1. GeSe₂ (amorphous), one H2 molecule: rev-vdW-DF2 on r2SCAN+rVV10 geometries (remark: not checked against measurements; a learned potential made the glass) barrier to permeation (highest point of the easiest path through the glass, relative to the free gas, median over 5 cells) 0.32 eV, barrier to diffusion (highest point of the easiest path through the glass, relative to the lowest site, median over 5 cells) 0.47 eV